Calculated properties

| crystal | symmetry | case | method | remark | result |
|---|---|---|---|---|---|
| AgSb2PSe2 | I-4m2 | - | PET-OMat-S (machine-learned potential) | doubtful: it relaxed to a cell whose proportions differ from the given one's by over 8% | elastic constant C11 62.25 GPa; elastic constant C12 72.23 GPa; elastic constant C13 25.65 GPa; elastic constant C33 22.77 GPa; elastic constant C44 -2.74 GPa |
| PtFe2Mo | I-4m2, No. 119 | - | EAM (force field) | - | elastic constant C11 152.4 GPa; elastic constant C12 175.1 GPa; elastic constant C13 168.3 GPa; elastic constant C33 208.2 GPa; elastic constant C44 85.83 GPa |
| AlAgRhTi | I-4m2, No. 119 | - | DFT-PBEsol | doubtful: the cell is unstable against strain in DFT | elastic constant C11 164.6 GPa; elastic constant C12 187.4 GPa; elastic constant C13 135.4 GPa; elastic constant C33 222.6 GPa; elastic constant C44 26.48 GPa |
| CrLiTe2 | R-3m, No. 166 | - | DFT-PBEsol | doubtful: the cell is unstable against strain in DFT | elastic constant C11 53.76 GPa; elastic constant C12 19.94 GPa; elastic constant C13 22.58 GPa; elastic constant C33 106.2 GPa; elastic constant C44 -8.17 GPa |
| Au2PbGa2 | P63/mmc | - | DFT-PBEsol | - | elastic constant C11 99.25 GPa; elastic constant C12 72.48 GPa; elastic constant C13 64.58 GPa; elastic constant C33 122.7 GPa; elastic constant C44 17.86 GPa |
| ZnCa2S3 | P-3m1, No. 164 | - | MACE-MPA-0 (machine-learned potential) | - | elastic constant C11 84.25 GPa; elastic constant C12 63.99 GPa; elastic constant C13 39.22 GPa; elastic constant C33 109.4 GPa; elastic constant C44 24.16 GPa |
| Ga3Cu3Ag | I4mm, No. 107 | - | MACE-MPA-0 (machine-learned potential) | - | elastic constant C11 89.15 GPa; elastic constant C12 96.22 GPa; elastic constant C13 89.35 GPa; elastic constant C33 110.5 GPa; elastic constant C44 38.70 GPa |
| AgTi | Pm-3m, No. 221 | at the lattice parameters of TiRu | MACE-MPA-0 (machine-learned potential) | - | elastic constant C11 233.8 GPa; elastic constant C12 244.1 GPa; elastic constant C44 106.0 GPa |
| AuCd4 | I4/m | - | DFT-PBEsol | doubtful: the cell is unstable against strain in DFT | elastic constant C11 92.06 GPa; elastic constant C12 73.72 GPa; elastic constant C13 71.92 GPa; elastic constant C33 94.52 GPa; elastic constant C44 -7.68 GPa |
| RbBr3 | R-3m, No. 166 | - | MACE-MPA-0 (machine-learned potential) | - | elastic constant C11 9.28 GPa; elastic constant C12 7.43 GPa; elastic constant C13 7.89 GPa; elastic constant C33 14.68 GPa; elastic constant C44 -0.77 GPa |
| WCu7 | Fm-3m | - | EAM (force field) | - | elastic constant C11 107.2 GPa; elastic constant C12 116.1 GPa; elastic constant C44 76.47 GPa |
| GaTa6Si | P-6m2, No. 187 | - | PET-OMAD-S (machine-learned potential) | - | elastic constant C11 153.4 GPa; elastic constant C12 279.1 GPa; elastic constant C13 94.08 GPa; elastic constant C33 326.2 GPa; elastic constant C44 46.95 GPa |